First-principles data

O hopping along Si⁰-Si²⁺-O at a Si(001)/SiO2 interface, model A (entry 30: Si-Si 2.39 Å, Si-O-Si 141°) at +3.0% strain by PET-MAD (a learned potential) → energy difference for the hop (final minus initial) 5.09 eV, activation barrier Ea for the diffusion jump 5.22 eV
Σ9(114) boundary in tungsten with chlorine segregated to interstitial site 1 by PET-MAD (a learned potential) → segregation energy per defect -2.60 eV, γGB 0.446 J m⁻², excess free volume 0.830 Å
a-SiO₂ model C with Sb migrating around site 60 along O-Si(IV)-O (Si-O-Si = 131° and 129°) by HSE06 (VASP, on a learned potential's structure) → energy difference for the hop (final minus initial) 0.634 eV, activation barrier Ea for the diffusion jump 2.07 eV
O2 on Re(0001), with oxygen at 3/4 ML by PET-MAD (a learned potential) → O₂ dissociation activation energy Ea 0.00 eV, O₂ dissociative chemisorption energy -7.62 eV
Ga for Si in plane 1 (site 1, with 1 Ge and 3 Si as neighbours) at a contact of amorphous Ti0.33(Si,Ge)0.67 on Si0.5Ge0.5, sample 3 by r2SCAN (VASP, relaxed) → segregation energy E_seg from the bulk -0.259 eV, electron injection barrier shift 0.354 eV, volume expansion caused by the dopant 0.920 Å3
As for Si in plane 2 (site 1, with 4 Si as neighbours) at a contact of amorphous Ti0.33Si0.67 on Si, sample 1 by r2SCAN (VASP, relaxed) → segregation energy E_seg from the bulk -0.658 eV, electron injection barrier shift -0.271 eV, volume expansion caused by the dopant 1.92 Å3
As_i in the a-Ti₀.₅₀(Si,Ge)0.50 layer of a contact to Si₀.₅Ge₀.₅ (site 3, coordination 3 Ti + 3 Ge + 2 Si, sample 5) by r2SCAN (VASP, relaxed) → segregation energy E_seg from the bulk 0.128 eV, electron injection barrier shift -0.0162 eV, volume expansion caused by the dopant 7.56 Å3
a Σ5(210) grain boundary in Cu with S in hole 1 and its tight atom taken out, in a 2-fold cell by r2SCAN (our DFT code, on a learned potential's structure) → specific resistance γR 0.6999 fΩ m²
oxygen on +1.5%-strained Pd_ML/Ni/Co(0001) by PET-MAD (a learned potential) → O chemisorption energy at 1/4 ML -2.30 eV, differential O adsorption energy from 1/4 to 1/2 ML -0.524 eV, E_ads(O) from 1/2 to 1 ML 2.33 eV, surface-normal vibrational wavenumber of O at 1/4 ML 347 cm^-1
(10-12) GB in Ru with S substituting for Ru at the site of large Voronoi volume by r2SCAN (our DFT code, on a learned potential's structure, lead ang: 28) → specific resistance γR 0.715 fΩ m²
Σ13(134) Cu grain boundary with O at interstitial site 1 by PET-MAD (a learned potential) → segregation energy per defect -0.978 eV, excess free volume 0.454 Å
a-Ti₀.₅₀Si₀.₅₀/Si contact sample #7 with Si-site B in the film (site #11, neighbors 7 × Ti, 2 × Si) by DFT (r2SCAN) → volume expansion caused by the dopant -7.97 Å3, residual energy following removal of the dopant impurity 0.00094 eV, abs(ΔV) remaining after removal of the dopant 0.047 Å3
oxygen on Th(111) by the mean of r2SCAN and BEEF-vdW → O chemisorption energy at 1/4 ML -5.42 eV, differential O adsorption energy from 1/4 to 1/2 ML -5.37 eV, E_ads(O) from 1/2 to 1 ML -5.38 eV, surface-normal vibrational wavenumber of O at 1/4 ML 350 cm^-1, energy of surface–subsurface layer interchange in the presence of chemisorbed O 0.00 eV atom⁻¹
In-for-Si substitution in layer 2 of a-Ti₀.₅₀Si₀.₅₀/Si interface sample 19 (site 3, NN: 1 Ti + 4 Si) by PET-MAD (a learned potential, unrelaxed) → segregation energy E_seg from the bulk -0.485 eV
Ge migration along Si⁰–C–NH (C replacing Si¹⁺, NH replacing O) at the Si(110)/SiO₂ interface under +4.0% strain (model A, entry 46, Si–Si bond length 2.36 Å, Si–O–Si bond angle 146°) by PET-MAD (a learned potential) → energy difference for the hop (final minus initial) -1.10 eV, activation barrier Ea for the diffusion jump 0.552 eV
selenium impurity occupying silicon site 1 in plane 4, surrounded by 4 Si, at an amorphous Ti₀.₅₀Si₀.₅₀ contact on silicon (sample 3) by PET-MAD (a learned potential, unrelaxed) → segregation energy E_seg from the bulk 0.206 eV
O2 on a monolayer of Os on Co(0001) at +10% strain, with oxygen at 3/4 ML by r2SCAN (VASP) → O₂ dissociation activation energy Ea 0.80 eV, O₂ dissociative chemisorption energy -3.14 eV, work function before O₂ adsorption 6.11 eV
indium dopant replacing germanium at site 3 of atomic plane 2 (coordinated by 2 Ge and 2 Si) at the interface between Si₀.₅Ge₀.₅ and amorphous Ti₀.₅₀(Si,Ge)0.50, sample 1 by r2SCAN (VASP, relaxed, spin orbit: False) → segregation energy E_seg from the bulk -0.857 eV, electron injection barrier shift 0.285 eV, volume expansion caused by the dopant 4.39 Å3
oxygen adsorbed on Co(0001) after dosing 30 L O₂ at 400 K by kinetic Monte Carlo on BEEF-vdW (VASP) → θO 0.33 ML
S hopping along Si⁴⁺-O-S(for Si⁴⁺) in amorphous SiO2, model A (across 31: Si-O-Si 142°) by PET-MAD (a learned potential) → E_form vs. the atom in crystalline Si 1.87 eV, energy difference for the hop (final minus initial) -1.27 eV
oxygen on Nb(110) at +5% strain by BEEF-vdW (Quantum ESPRESSO) → O chemisorption energy at 1/4 ML -5.13 eV, work function shift at 1/4 ML coverage -0.14 eV
Σ5(210) grain boundary in Cu with C at interstitial site 1, substitutional O at the expanded site and a vacancy at the compressed site by PET-MAD (a learned potential) → segregation energy per defect -1.02 eV, γGB -1.14 J m⁻², excess free volume 2.16 Å
oxygen on +4%-strained Pt_ML/Ru/Re(0001) by BEEF-vdW (Quantum ESPRESSO, free layers: 2, layers: 4) → O chemisorption energy at 1/4 ML -0.913 eV, differential O adsorption energy from 1/4 to 1/2 ML -0.545 eV, E_ads(O) from 1/2 to 1 ML 0.322 eV, surface-normal vibrational wavenumber of O at 1/4 ML 380 cm^-1
around-type hop 1 of one O atom along O–Si⁴⁺–SiH₂ at the Si(110)–SiO₂ boundary (model D, O replaced by SiH₂, 115° and 116° Si–O–Si angles) by PET-MAD (a learned potential) → energy difference for the hop (final minus initial) -5.90 eV, activation barrier Ea for the diffusion jump 0 eV
oxygen on a monolayer of Mg on Pt(111) at +9% strain by PET-MAD (a learned potential) → O chemisorption energy at 1/4 ML -5.32 eV, differential O adsorption energy from 1/4 to 1/2 ML -4.97 eV, E_ads(O) from 1/2 to 1 ML -3.89 eV, surface-normal vibrational wavenumber of O at 1/4 ML 396 cm^-1
gallium impurity occupying silicon site 3 in plane 2, surrounded by 4 Si, at an amorphous Ti₀.₅₀Si₀.₅₀ contact on silicon (sample 22) by DFT (r2SCAN) → volume expansion caused by the dopant 1.84 Å3, residual energy following removal of the dopant impurity 0.00078 eV, abs(ΔV) remaining after removal of the dopant 0.28 Å3
Sb replacing Ge in layer 1 at an amorphous Ti₀.₆₂(Si,Ge)0.38 contact to Si₀.₅Ge₀.₅ (sample 1, site 1, nearest neighbours: 1 Ti, 1 Ge, 3 Si) by PET-MAD (a learned potential, unrelaxed) → segregation energy E_seg from the bulk -0.546 eV
oxygen on a monolayer of Fe on Rh(111) at -3% strain by r2SCAN (our DFT code) → O chemisorption energy at 1/4 ML -3.81 eV, differential O adsorption energy from 1/4 to 1/2 ML -2.67 eV, E_ads(O) from 1/2 to 1 ML -1.53 eV, work function shift at 1/4 ML coverage 0.33 eV
O₂ on a Re monolayer on Ir(111) under -3.5% strain with 1/2 ML of preadsorbed O by r2SCAN (VASP, spin orbit: False) → O₂ dissociation activation energy Ea 0.25 eV, O₂ dissociative chemisorption energy -5.64 eV, work function before O₂ adsorption 5.88 eV
elementary Si diffusion step via Ge-O-Si(2+) in Si(001)/SiO₂ interface structure A with +2.0% applied strain (substitutional Ge at a former Si(2+) site, crossing 10, 139° Si-O-Si angle) by r2SCAN (VASP, on a learned potential's structure, spin orbit: False) → energy difference for the hop (final minus initial) 0.915 eV, activation barrier Ea for the diffusion jump 2.13 eV
oxygen on Cu(111) at +1.5% strain by PET-MAD (a learned potential) → O chemisorption energy at 1/4 ML -2.78 eV, differential O adsorption energy from 1/4 to 1/2 ML -1.47 eV, E_ads(O) from 1/2 to 1 ML 0.266 eV, surface-normal vibrational wavenumber of O at 1/4 ML 458 cm^-1
P in a void of the film (site 1, with 1 Ti, 2 Ge and 4 Si as neighbours) at a contact of amorphous Ti0.50(Si,Ge)0.50 on Si0.5Ge0.5, sample 14 by a tunnelling model on r2SCAN (our DFT code, on VASP's structure) → log₁₀[ρc/(Ω cm²)] -9.01